First-principles data

Compound; Symmetry; Case; Functional; Remark; Result
monoclinic Ga2O3; -; nitrogen-for-oxygen substitution, defect charge +2, S = 1/2, O position (3 × Ga, d_avg = 1.91 Å), ~C1 point symmetry; r2SCAN on HSE06 geometries; -; "total gallium spin population 0.00 electrons; total nitrogen spin population 0.68 electrons; total oxygen spin population 0.31 electrons"
InGaZnO4; P2/m; Si on Ga's site next to Zn on Ga's site, Ga and Zn ordered in rows, charge +1, spin 1/2, about C1 symmetry; DD-PBE0 on HSE06 geometries; -; "total gallium spin population -0.01 electrons; total indium spin population 0.00 electrons; total oxygen spin population 1.00 electrons; total silicon spin population 0.00 electrons; total zinc spin population 0.01 electrons"
diamond cubic Si; -; gallium-zinc pair (Ga_Si–Zn_Si), 0 charge state, S = 1/2, symmetry close to Cs; hybrid DFT (HSE06); probably depends on the cell's size; "total gallium spin population 0.01 electrons; total silicon spin population 0.89 electrons; total zinc spin population 0.10 electrons"
rutile O2Sn; -; gallium-for-tin substitution, charge state 0, total spin 1/2, approximate point group C2v; hybrid DFT (HSE06); -; "total gallium spin population -0.01 electrons; total oxygen spin population 1.02 electrons; total tin spin population -0.02 electrons"
wurtzite GaN; P63mc; P on N's site next to a vacancy of N, charge 0, spin 1/2, about Cs symmetry; hybrid DFT (HSE06); -; "total gallium spin population 0.64 electrons; total nitrogen spin population 0.36 electrons; total phosphorus spin population -0.01 electrons"
HfZrO4; Pc; Ga on Hf's site, polar orthorhombic phase, Hf and Zr in alternate (001) planes, charge +1, spin 1, about C1 symmetry; r2SCAN on HSE06 geometries; a lower, rearranged state exists; "total gallium spin population -0.01 electrons; total hafnium spin population -0.03 electrons; total oxygen spin population 2.07 electrons; total zirconium spin population -0.03 electrons"
alpha-quartz SiO2; P3221; Ga on Si's site next to N on O's site, charge -1, spin 1/2, about C1 symmetry; PBEsol on HSE06 geometries; -; "total gallium spin population 0.00 electrons; total nitrogen spin population 0.86 electrons; total oxygen spin population 0.11 electrons; total silicon spin population 0.02 electrons"
zincblende GaP; F-43m; phosphorus vacancy, defect charge -2, electron spin 1/2, point symmetry ~C2; r2SCAN on HSE06 geometries; this charge is never the stable one; "total gallium spin population 0.60 electrons; total phosphorus spin population 0.40 electrons"
β-Si3N4; P63/m; Ga on Si's site, charge 0, spin 1/2, about Cs symmetry; hybrid DFT (HSE06); -; "total gallium spin population -0.01 electrons; total nitrogen spin population 1.01 electrons; total silicon spin population 0.00 electrons"